antiperovskite ZnMn₃N was studied in r²SCAN, where its magnetization M equals 0.00 Bohr magnetons per atom.
RhPdO₂ delafossite was studied in r²SCAN, where its phonon-limited resistivity at 300 K along the most conductive direction (r2SCAN) equals 9.02 μΩ-cm, its ρ_max/ρ_min over crystal directions in r2SCAN equals 259.58, its phonon contribution to the electrical resistivity at 77 K (Ziman formula) equals 2.56 μΩ-cm, its r2SCAN phonon-limited TCR at 300 K equals 0.36 % per K, its τ_Drude (300 K, r2SCAN) equals 31.6 fs and its plasma energy ħω_p (r2SCAN) equals 3.38 eV.